DFT results

| formula | space group | system | method | result |
|---|---|---|---|---|
| CoTi₃Zr₃SeS | P6̄ | - | DFT-LDA | volume 15.8 Å³ per atom |
| (101̄0) GaAl₂B₃N₆ surface | P31m | film thickness 8.6 Å | r2SCAN meta-GGA | surface energy 1.01 J/m² |